Calculated properties

crystal, symmetry, theory, remark, energy per atom referenced to the Pmm2-ordered phase with 56% unlike pairs [meV/atom]
monoclinic Cu4Ge2Se3S3, "Pm, No. 6", SCAN, doubtful: it includes the strain energy of another functional's geometry, 122.9